Computed values

## clean Cu(111) surface, HfCl4 adsorbed on a full inhibitor layer of CF3COOH (bound by CF3COOH → C2O2F3* + ½ H2; 6.1 per nm²), 1.48 nm² supercell, gas pressure 10 Pa
transition-state theory on r2SCAN+rVV10 results
remark: not checked against measurements; with estimated vibrations
log10 of the fractional coverage of physisorbed or chemisorbed intact molecules in equilibrium with the gas at 250 °C, not counting reactions: -9.7

## OH-terminated amorphous SiO₂ (4.1 OH nm⁻²), bis(ethylcyclopentadienyl)ruthenium adsorbed on a full inhibitor layer of butyltrihydroxysilane (bound by Si(nBu)(OH)3 + H* → SiC4H11O2* + H2O; 2.8 per nm²), less one molecule per cell,, 1.45 nm² supercell, gas pressure 10 Pa
transition-state theory on HSE06-D3(BJ)//r2SCAN+rVV10 results
remark: not checked against measurements; one patch of a glass that a learned potential made; the slab has a lower form; with estimated vibrations
log10 of the fractional coverage of physisorbed or chemisorbed intact molecules in equilibrium with the gas at 250 °C, not counting reactions: -4.5

## clean Pt(111) surface, bis(cyclopentadienyl)ruthenium adsorbed, 1.07 nm² supercell, gas pressure 10 Pa
transition-state theory on r2SCAN+rVV10 results
remark: crowded by its periodic images; its electronic state is in doubt; the adsorbed molecule has a nearly broken bond
log10 of the fractional coverage of physisorbed or chemisorbed intact molecules in equilibrium with the gas at 250 °C, not counting reactions: 0.0

## amorphous Si₃N₄ with 4.3 NH₂ and 4.3 NH per 100 Å² of surface, RuO4 adsorbed on a full inhibitor layer of trichloro(propyl)silane (bound by Si(nPr)Cl3 + H* → SiC3H7Cl2* + HCl; 2.6 per nm²), less one molecule per cell,, 1.16 nm² supercell, gas pressure 10 Pa
transition-state theory on rev-vdW-DF2//r2SCAN+rVV10 results
remark: not checked against measurements; one patch of a glass that a learned potential made; the slab has a lower form; with estimated vibrations
log10 of the fractional coverage of physisorbed or chemisorbed intact molecules in equilibrium with the gas at 250 °C, not counting reactions: -8.3